First-principles data

Crystal	Symmetry	Case	Functional	Substitution energy [eV]
AlGaNP	P-4m2	Pb substituting for Al, 1 in 8	GGA-PBEsol	3.1